Simulation summary

## α-cristobalite SiO2(101) with 4.9 Si-CH3 per nm², etch step (*O)3Si(CH3) + H2O(g) → (*O)2Si(CH3)(OH) + *OH (H2O breaking the Si-O back bond), A_cell = 1.63 nm²
r2SCAN+rVV10 results
theoretical Eg of the thin slab before reaction, surface states included: 6.68 eV
theoretical thin-slab energy gap at the reaction saddle point, taking surface states into account: 5.95 eV
theoretical band gap of the thin slab with adsorbed products, including surface states: 6.31 eV

## 2×1-reconstructed silicon (001) surface passivated with hydrogen, reaction GeCl2(g) + H* → GeHCl2* (insertion in a surface bond) at a surface Si atom, A_cell = 2.36 nm²
HSE06-D3(BJ)//r2SCAN+rVV10 results
remark: its k-points omit Γ, so the gap may be too wide
theoretical thin-slab Eg including surface states prior to reaction: 2.41 eV
vacuum-referenced highest occupied level of the unreacted slab: -5.62 eV
slab LUMO energy relative to vacuum before the reaction step: -3.21 eV
theoretical E_LUMO − E_HOMO of the thin slab in the TS configuration (surface states counted): 2.02 eV
theoretical thin-slab band gap including surface states with the products adsorbed: 2.41 eV